Computed values

SrMgSi (space group Pnma), (101) surface by r²SCAN → ionization potential (IP) 2.46 eV